At the r²SCAN+rVV10//rev-vdW-DF2 level, solid Os(C7H8)(C6H8) (C7H8 has SMILES Cc1ccccc1, C6H8 has SMILES C1=CCCC=C1) (molecular crystal, space group P-1, 2 formula units per primitive cell, hypothetical packing copied from the Ru analogue) (remark: the same calculation in rev-vdW-DF2 missed its lab check on differences between like compounds) shows a static energy of sublimation ΔE_sub, phonons and molecular vibrations excluded of 110.7 kJ/mol and a ΔH_sub(298 K) of 105.0 kJ/mol. At the r²SCAN+rVV10//rev-vdW-DF2 level, solid Rh(C6H10O)(C5H5) (C6H10O has SMILES C=CCOCC=C) (molecular crystal, space group P21/c, 4 formula units per primitive cell, hypothetical packing copied from the Co analogue) (remark: the same calculation in rev-vdW-DF2 missed its lab check on differences between like compounds) shows a static energy of sublimation ΔE_sub, phonons and molecular vibrations excluded of 109.1 kJ/mol and a sublimation enthalpy at 298 K from the static energy with a −2RT correction of 104.2 kJ/mol. According to rev-vdW-DF2, solid Ni(C12H28NP2Se)2 (C12H28NP2Se has SMILES CC(C)P(N=P([Se-])(C(C)C)C(C)C)C(C)C) (molecular crystal, space group P21/c, 2 formula units per primitive cell) (remark: this method missed its lab check on differences between like compounds; this functional's sublimation energies depend on the pseudopotentials) has a static energy of sublimation ΔE_sub, phonons and molecular vibrations excluded of 200.8 kJ/mol, a ΔH_sub(298 K) of 198.2 kJ/mol, an energy required to separate the crystal into isolated molecules frozen at their crystal geometry of 207.2 kJ/mol and a conformational energy change from the in-crystal to the relaxed gas-phase geometry of -6.3 kJ/mol. At the r²SCAN+rVV10//rev-vdW-DF2 level, solid Ti(C8H9)(C7H7) (C8H9 has SMILES C=CCc1ccc[cH-]1, C7H7 has SMILES C1=CC=C[CH-]C=C1) (molecular crystal, space group P21/c, 4 formula units per primitive cell, hypothetical packing copied from the Zr analogue, an ordered model of a disordered crystal) (remark: the same calculation in rev-vdW-DF2 missed its lab check on differences between like compounds) shows a static energy of sublimation ΔE_sub, phonons and molecular vibrations excluded of 116.6 kJ/mol and a sublimation enthalpy at 298 K from the static energy with a −2RT correction of 111.7 kJ/mol. According to r²SCAN+rVV10//rev-vdW-DF2, solid Al(C17H32N3)(Me)2 (C17H32N3 has SMILES CCN(CC)C(=NC1CCCCC1)[N-]C1CCCCC1) (molecular crystal, space group C2/c, 2 formula units per primitive cell) (remark: the same calculation in rev-vdW-DF2 missed its lab check on differences between like compounds) has a static energy of sublimation ΔE_sub, phonons and molecular vibrations excluded of 144.1 kJ/mol and a ΔH_sub(298 K) of 140.8 kJ/mol. According to PBE0-D4//rev-vdW-DF2, solid-phase SbI3 (molecular crystal, space group R-3, 2 formula units per primitive cell) (remark: the same calculation in rev-vdW-DF2 missed its lab check on differences between like compounds; the crystal's bond lengths may be wrong, to judge by measurements; the molecule's bonding changes as it leaves the crystal) has a static energy of sublimation ΔE_sub, phonons and molecular vibrations excluded of 120.3 kJ/mol, a ΔH_sub(298 K) of 115.5 kJ/mol and a D4 vdW part of the vibrationless sublimation energy of 105.5 kJ/mol. At the rev-vdW-DF2 level, the sublimation 1/2 Mo2Cl10(s) → MoCl5(g) (molecular crystal, space group Pnma, 4 formula units per primitive cell) (remark: this method missed its lab check on differences between like compounds; the crystal's electronic state is unsure; this functional's sublimation energies depend on the pseudopotentials) shows a static energy of sublimation ΔE_sub, phonons and molecular vibrations excluded of 99.9 kJ/mol and a ΔH_sub(298 K) of 95.1 kJ/mol. At the r²SCAN+rVV10//rev-vdW-DF2 level, solid Si3NH9 (SMILES [SiH3]N([SiH3])[SiH3]) (molecular crystal, space group P-1, 2 formula units per primitive cell) (remark: the same calculation in rev-vdW-DF2 missed its lab check on differences between like compounds) shows a static energy of sublimation ΔE_sub, phonons and molecular vibrations excluded of 55.8 kJ/mol and a ΔH_sub(298 K) of 50.4 kJ/mol. At the PBE0-D4//rev-vdW-DF2 level, solid Cu(C11H19O2)(C8H18Si2) (C11H19O2 has SMILES CC(C)CC(=O)C=C([O-])C(C)(C)C, C8H18Si2 has SMILES C[Si](C)(C)C#C[Si](C)(C)C) (molecular crystal, space group P21/c, 4 formula units per primitive cell) (remark: the same calculation in rev-vdW-DF2 missed its lab check on differences between like compounds) shows a static energy of sublimation ΔE_sub, phonons and molecular vibrations excluded of 126.9 kJ/mol, a ΔH_sub(298 K) of 123.0 kJ/mol and a D4 vdW part of the vibrationless sublimation energy of 153.9 kJ/mol. At the r²SCAN-D4//rev-vdW-DF2 level, the sublimation In2(C6H12NO)2(Me)4(s) → In2(C6H12NO)2(Me)4(g) (C6H12NO has SMILES CC([O-])=NC(C)(C)C) (molecular crystal, space group P-1, hypothetical packing copied from the Al analogue) (remark: the same calculation in rev-vdW-DF2 missed its lab check on differences between like compounds) shows a static energy of sublimation ΔE_sub, phonons and molecular vibrations excluded of 111.3 kJ/mol, a ΔH_sub(298 K) of 104.3 kJ/mol and a D4 vdW part of the vibrationless sublimation energy of 79.2 kJ/mol. At the r²SCAN+rVV10//rev-vdW-DF2 level, solid Au(C11H20N2)(Me) (C11H20N2 has SMILES CC(C)(C)n1[c-][n+](C(C)(C)C)cc1) (molecular crystal, space group P21/c, 8 formula units per primitive cell) (remark: the same calculation in rev-vdW-DF2 missed its lab check on differences between like compounds) shows a static energy of sublimation ΔE_sub, phonons and molecular vibrations excluded of 123.3 kJ/mol and a sublimation enthalpy at 298 K from the static energy with a −2RT correction of 118.3 kJ/mol. At the r²SCAN-D4//rev-vdW-DF2 level, solid Ni(C14H23)2 (C14H23 has SMILES CC(C)c1cc(C(C)C)c(C(C)C)[cH-]1) (molecular crystal, space group P-1, 1 formula unit per primitive cell) (remark: the same calculation in rev-vdW-DF2 missed its lab check on differences between like compounds) shows a static energy of sublimation ΔE_sub, phonons and molecular vibrations excluded of 125.4 kJ/mol, a ΔH_sub(298 K) of 122.4 kJ/mol and a D4 vdW part of the vibrationless sublimation energy of 94.8 kJ/mol.